* GaTi4N3 (P6_3/mmc, no. 194): r2SCAN total magnetic moment per atom 0.0 μ_B/atom